Simulation summary

* m-zirconium dioxide, S substituting for O, O site, CN = 3 (Zr), d_avg = 2.09 Å, M = 1 μB (q = +1), 0 μB (q = 0): hybrid DFT (HSE06) (remark: it has rearranged away from the named sites; one charge is never the lowest (negative U); such energies were too low in their lab check) vertical emission energy if radiative (electron capture at charge +1) 2.24 eV, vertical photoionization energy (electron release from charge 0) 4.72 eV
* wurtzite GaN in P63mc, Hg on Ga's site, net spin 2 μB at charge +1 and 1 μB at charge 0: HISS (remark: such values missed their lab check) vertical emission energy if radiative (electron capture at charge +1) 2.92 eV, vertical photoionization energy (hole release from charge +1) 1.14 eV
* monoclinic hafnia, interstitial Mo, net spin moment: 2 μB for charge +4, 1 μB for charge +3: HISS (remark: the spin is unsure; an unsure charge correction; the host also self-traps holes; such values missed their lab check) vertical emission energy if radiative (hole capture at charge +3) 1.53 eV, vertical photoionization energy (hole release from charge +4) 3.36 eV
* bixbyite In2O3 in Ia-3, Cu on In's site, on the In site with 6 O neighbours at a mean 2.19 Å, net spin 2 μB at charge 0 and 1 μB at charge -1, in a metastable form at charge 0: hybrid DFT (HSE06) (remark: the host also self-traps holes; such energies were too low in their lab check) vertical emission energy if radiative (hole capture at charge -1) 0.55 eV, vertical photoionization energy (hole release from charge 0) 2.39 eV
* diamond-cubic germanium, substitutional Ru atom, net spin moment: 0 μB for charge 0, 1 μB for charge -1: HISS (remark: such values missed their lab check) vertical emission energy if radiative (electron capture at charge 0) 0.07 eV, vertical photoionization energy (electron release from charge -1) 0.38 eV, vertical emission energy if radiative (hole capture at charge -1) 0.68 eV, vertical photoionization energy (hole release from charge 0) 1.00 eV
* sinoite (disilicon dinitride oxide), vacancy on the O sublattice, net spin moment: 1 μB for charge +1, 0 μB for charge 0: hybrid DFT (HSE06) (remark: one charge is never the lowest (negative U); such energies were too low in their lab check) vertical emission energy if radiative (electron capture at charge +1) 3.77 eV, vertical photoionization energy (hole release from charge +1) 2.82 eV
* diamond cubic silicon, complex of a substitutional Sn atom and a substitutional Pt atom, net spin moment: 1 μB for charge +1, 0 μB for charge 0: DFT (r2SCAN) (remark: the spin is unsure; such energies were too low in their lab check) vertical emission energy if radiative (electron capture at charge +1) 0.41 eV, vertical photoionization energy (electron release from charge 0) 0.67 eV, vertical emission energy if radiative (hole capture at charge 0) 0.11 eV, vertical photoionization energy (hole release from charge +1) 0.37 eV
* beta-silicon nitride in P63/m, #176, interstitial N, total magnetic moment 1 μB for q = 0 and 0 μB for q = -1, metastable configuration at q = 0: DFT (r2SCAN) (remark: such energies were too low in their lab check) vertical emission energy if radiative (electron capture at charge 0) 2.22 eV, vertical photoionization energy (hole release from charge 0) 2.77 eV
* α-quartz silicon dioxide in P3221, #154, P substituting for O, net spin moment: 1 μB for charge 0, 0 μB for charge -1: DFT (r2SCAN) (remark: such energies were too low in their lab check) vertical emission energy if radiative (electron capture at charge 0) 1.57 eV, vertical photoionization energy (electron release from charge -1) 3.52 eV, vertical emission energy if radiative (hole capture at charge -1) 3.08 eV, vertical photoionization energy (hole release from charge 0) 5.04 eV
* monoclinic IGZO in P2/m, #10, complex of interstitial H and W substituting for In, ordered-cation cell, In site, coordination number 6 (O), d_avg = 2.19 Å, M = 1 μB (q = +3), M = 2 μB (q = +2): HISS (remark: the pair isn't bound at some charges; such values missed their lab check) vertical emission energy if radiative (electron capture at charge +3) 0.19 eV, vertical photoionization energy (electron release from charge +2) 2.22 eV, vertical emission energy if radiative (hole capture at charge +2) 1.82 eV, vertical photoionization energy (hole release from charge +3) 3.85 eV
* α-Al2O3 in R-3c, interstitial C, net spin 0 μB at charge +4 and 1 μB at charge +3, in a metastable form at charge +4: hybrid DFT (HSE06) (remark: the same atoms are lower as another defect; an unsure charge correction; such energies were too low in their lab check) vertical emission energy if radiative (electron capture at charge +4) 3.85 eV, vertical photoionization energy (hole release from charge +4) 4.26 eV
* cubic diamond (carbon), substitutional F atom, net spin moment: 2 μB for charge -1, 1 μB for charge -2: DD-r²SCAN (remark: such values missed their lab check) vertical emission energy if radiative (electron capture at charge -1) 0.14 eV, vertical photoionization energy (electron release from charge -2) 0.40 eV, vertical emission energy if radiative (hole capture at charge -2) 5.18 eV, vertical photoionization energy (hole release from charge -1) 5.45 eV